First-principles data

Ca<sub>3</sub>Ni<sub>2</sub>Ga<sub>3</sub> (space group C2/m) by r2SCAN → formation energy -0.44 eV per atom
Mg<sub>2</sub>V<sub>2</sub>O<sub>7</sub> (space group C2/m), fluorine at the oxygen position (4-fold site), 1 of 21 replaced by PBEsol → total magnetization of the cell 1 μ_B, max. atomic spin moment m<sub>s</sub> 0.485 μ_B
Hf4C3N (space group P4/mmm) by SOGGA (remark: doubtful: it includes the strain energy of another functional's geometry) → formation energy -1.29 eV per atom
Sr<sub>2</sub>Mg<sub>5</sub>In<sub>3</sub> (space group P-4m2), neutral magnesium vacancy defect (site 4 of 4), 30-atom supercell by HSE06 → density of electronic states g(E) within roughly 0.4 eV on either side of the Fermi level 0.422 states/eV per atom